{"compound": "tetragonal AgCuHgSnS₄", "space_group": "I-4, #82", "system": "In incorporated on the Sn sublattice (InSn), 1-in-4 replacement", "method": "HSE06", "remark": "doubtful: it includes the strain energy of another functional's geometry", "substitutional energy [eV]": 0.3}